[rev-vdW-DF2] TaTe2 in C2/m: cell volume per atom = 26 Å3/atom
[r2SCAN] NiO48Sn3V16 in P1: cell volume per atom = 14 Å3/atom
[r²SCAN+rVV10] SrCaBe2O4 in P21: cell volume per atom = 11 Å3/atom
[r2SCAN] InMg2O6Sb in R3: cell volume per atom = 11 Å3/atom
[r2SCAN] Al12O17 in R3m: cell volume per atom = 11 Å3/atom
[r2SCAN] B2LiN4P in I-42m: cell volume per atom = 7 Å3/atom
[r²SCAN+rVV10] HHoI2 in P63/mmc: cell volume per atom = 26 Å3/atom
[r2SCAN] MnTi2O4 in Pnnm: cell volume per atom = 11 Å3/atom
[r²SCAN+rVV10] Ti14V8SiCH3Se42 in P3: cell volume per atom = 21 Å3/atom
[r2SCAN] Ca7Bi2S10 in P-1: cell volume per atom = 25 Å3/atom
[r2SCAN] C4MoNZr4 in P63/mmc: cell volume per atom = 12 Å3/atom
[r²SCAN+rVV10] CaGe4Ni8Zn11 in Imm2: cell volume per atom = 13 Å3/atom